According to DFT-PBEsol, CdO2Se2Zn3 in C2 has an electron band mass of 0.06 mₑ.
At the LAK level, KRhTe2 in P-3m1 shows an electron band mass of 0.29 mₑ.
At the optB86b-vdW level, BiGaSeO6 in P312 shows an electron band mass of 0.82 mₑ.
At the DFT-PBEsol level, AsBe4P3Ra2 in Amm2 (remark: doubtful: the gap is so narrow that the bands may be inverted) shows an electron band mass of 0.49 mₑ.
At the WC level, AlReSn in I4mm (remark: doubtful: the gap is so narrow that the bands may be inverted) shows an electron band mass of 0.39 mₑ.
At the DFT-PBEsol level, CdMg2O5Zn2 in R3m shows an electron band mass of 0.19 mₑ.
According to DFT (LDA), H6NaRb5 in P-62m has an electron band mass of 0.44 mₑ.
At the TM level, Ac4AsBr2H4P in C2/m shows an electron band mass of 0.36 mₑ.
According to r2SCAN+rVV10, MgPb2SSnTe3 in Pm (remark: doubtful: the gap is so narrow that the bands may be inverted) has an electron band mass of 0.13 mₑ.
According to DFT (r2SCAN), AlIn3P2Sb2 in Pmm2 has an electron band mass of 0.06 mₑ.
According to DFT-PBEsol, InGa2Al2N5 in I-4m2 has an electron band mass of 0.19 mₑ.
At the r2SCAN+D3(BJ) level, H2O6Sb2Zr in P-3m1 shows an electron band mass of 0.70 mₑ.